DFT results

When an In atom (bonded to 6 O; 3.65 Å from the defect) at interstitial H (charge +1; as a hydroxyl; nearest metals Zn at 2.6 Å, Zn at 2.6 Å, Zn at 2.7 Å, In at 2.9 Å and Ga at 3.1 Å) in a-InGaZnO4 (cooling rate 270 K/ps) is calculated with DFT-r2SCAN (remark: not checked against measurements; a learned potential made the glass; without the cell's charged background, about 0.2 eV higher per unit of positive charge; with the core hole its sign may differ), the initial-state contribution to the In 1s binding energy shift from the average over In atoms in the defect-free film is 0.08 eV and the initial-state ΔBE(In 1s) vs. the same atom without the defect is -0.05 eV.